DFT results

crystal & system & method & remark & change in surface work function compared with the surface before modification [eV] \\
\hline
Ru(0001), with a quarter layer of O in hcp hollows (2×2), after adsorbing 15.9 F per nm² & 1.01 nm² cell & r2SCAN+rVV10 & a rebuilt layer, which a real surface needn't reach; this method missed its lab check on level shifts & 2.67 \\